Simulation summary

Ac2Ge2O7 (space group P21/c)
functional: r²SCAN
bulk modulus K: 84 GPa

orthorhombic copper(II) niobate (space group I222, #23)
functional: r²SCAN+U
bulk modulus K: 170 GPa